gaseous Ga(vinyl), name: vinylgallium by binary-encounter-Bethe (BEB) theory on G0W0 levels//ωB97X-D3(BJ) (remark: this method missed its lab check) => peak total electron-impact ionisation cross-section 8.98 Å²